compound & system & functional & remark & average electron barrier of the two contacts, poled up minus poled down [eV] & areal energy difference ΔE/A (polarised up minus polarised down) [J/m2] & VTE at which both polarities are equally favorable in energy (first-order estimate) [V] \\
\hline
wurtzite-type Al₀.₆₇Sc₀.₃₃N(0001) capacitor with Ti-terminated TiN(111) electrodes at zero bias & 8 cation planes thick, ordered alloy with zigzag chains of the rarer cation, rock-salt TiN strained to fit the film, single domain, with In in place of all the outermost cations at its top interface & r2SCAN+rVV10 & not checked against measurements; the electrode is strained by up to 5.6%; an interface reacted & -0.98 & -1.80 & 0.84 \\